First-principles data

When cleavage of Si<sub>3</sub>H<sub>8</sub>* into SiH<sub>3</sub>SiH<sub>2</sub>SiH<sub>2</sub>* + H* on a CoSi<sub>2</sub>(111) slab terminated by Si and pre-covered by 0.7 iPr-dad per nm² (1.49 nm² cell, iPr-dad: 1,4-diisopropyl-1,4-diazabutadiene) is calculated with RPBE//rev-vdW-DF2 (remark: not checked against measurements; an adsorbed state may be short-lived), the reaction energy relative to isolated adsorbed species, without coadsorbate interactions is -0.85 eV.

We ran optB88-vdW//rev-vdW-DF2 on the reaction Al(N(CH3)2)Cl2* → Al(N(CH3)2)Cl* + Cl* on Al-terminated NiAl(100) (remark: this method puts whole depositions too far uphill) and found that its reaction energy relative to isolated adsorbed species, without coadsorbate interactions is -0.10 eV.

We ran r2SCAN+rVV10 on the reaction F* + H* → HF(g) (recombinative desorption) at the two atoms of one dimer (Ge-F and Sn-H) on otherwise Cl-covered Ge(001) with a (2×1) reconstruction (lateral cell area of 2.56 nm²) (remark: not checked against measurements) and found that its ΔE to the non-interacting products (reaction energy) is 1.20 eV, its reaction energy to the adsorbed products, before desorption is 0.56 eV and its ΔE<sub>des</sub> of the gaseous product is 0.64 eV.

When the dissociation of adsorbed HCHO into adsorbed CH<sub>2</sub> and O on the Rh(111) surface precovered with 1.9 MeCp ligands per nm² (lateral cell area: 1.57 nm²) is calculated with r2SCAN+rVV10//rev-vdW-DF2 (remark: not checked against measurements; the slab's lower magnetic state isn't used), the reaction energy relative to isolated adsorbed species, without coadsorbate interactions is -0.33 eV.